First-principles data

[RPBE] CsCl-type RuAl(110) / 12.7 N atoms nm⁻² / CsCl-type RuAl(110), from bottom to top, no twist between close-packed directions (remark: the same calculation in r2SCAN missed its lab check; an idealized interface; a lower structure may exist): work of separation (at the weakest cut) = 2.25 J/m²